First-principles data

With r²SCAN+rVV10, we obtain for one NH3 molecule in amorphous phase of TiSi₂O₆ (at one cell's bottleneck, in a ring of 5 Ti, 7 Si and 12 O atoms, centred 1.95 Å from the nearest atom of the undisturbed glass, closest contact H to O 2.20 Å) (remark: a learned potential made the glass; a lower path may be missing) a jump distance of 2.2 Å, a largest net atomic displacement in the glass network on barrier crossing of 0.8 Å, a single-hop migration barrier from the shallower site (coarser settings) of 0.58 eV and a ΔE‡ for that one hop from the deeper to the shallower site (coarser settings) of 1.05 eV.

Calculations on one NH3 molecule in amorphous GeSe2 (at one cell's bottleneck, centred 2.26 Å from the nearest atom of the undisturbed glass, closest contact H to Se 2.66 Å) with r²SCAN+rVV10 (remark: a learned potential made the glass; one of the path's saddles is unconfirmed, so the barrier may be too low; a lower path may be missing) yield a jump distance of 3.4 Å, a largest net atomic displacement in the glass network on barrier crossing of 0.9 Å, a single-hop migration barrier from the shallower site (coarser settings) of 0.20 eV and a ΔE‡ for that one hop from the deeper to the shallower site (coarser settings) of 0.64 eV.

Calculations on one H2 molecule in amorphous ZrSiO4 (at one cell's bottleneck, in a ring of 5 Zr, 2 Si and 7 O atoms, centred 1.37 Å from the nearest atom of the undisturbed glass, closest contact H to O 1.92 Å) with r²SCAN+rVV10 (remark: a learned potential made the glass; bonds of the glass change) yield a jump distance of 4.3 Å, a largest net atomic displacement in the glass network on barrier crossing of 1.1 Å, a single-hop migration barrier from the shallower site (coarser settings) of 0.29 eV and a ΔE‡ for that one hop from the deeper to the shallower site (coarser settings) of 1.08 eV.